Calculated properties

[HSE12] CdHg3Tl4Cl4 in I-42m: density of states within about 0.4 eV of the Fermi level = 0.072 states/eV per atom, energy of mixing from HgTlCl and CdTlCl in the P4/nmm structure = -0.244 meV/atom